* alpha-Al₂O₃ (R-3c), silicon substituting for aluminum complexed with silicon substituting for aluminum, charge +1, spin 1/2, about C1 symmetry, nucleus: O with 1 Si at 1.73 Å and 3 Al at 1.89 to 2.10 Å, 1.73 Å from the atom with the most spin: hybrid DFT (HSE06) (remark: this charge is never the stable one; the sign means little, as η is near 1) ¹⁷O C_Q 2.95 MHz, electric field gradient asymmetry parameter 0.96
* monoclinic HfO₂, yttrium substituting for hafnium complexed with carbon substituting for oxygen, charge +2, spin 1/2, on the O site with 3 Hf at a mean 2.08 Å, about C1 symmetry, nucleus: O with 1 C at 1.41 Å and 3 Hf at 2.22 to 2.52 Å, 1.41 Å from the atom with the most spin: r2SCAN on HSE06 geometries ¹⁷O C_Q -7.69 MHz, Voronoi atomic spin population ρ 0.086 electrons
* monoclinic ZrO₂, nitrogen substituting for oxygen complexed with nitrogen substituting for oxygen, charge +3, spin 1/2, on the O site with 3 Zr at a mean 2.09 Å and the O site with 3 Zr at a mean 2.09 Å, about C1 symmetry, nucleus: O with 4 Zr at 2.15 to 2.27 Å, 2.99 Å from the atom with the most spin: PBEsol on HSE06 geometries (remark: the sign means little, as η is near 1) ¹⁷O C_Q -0.53 MHz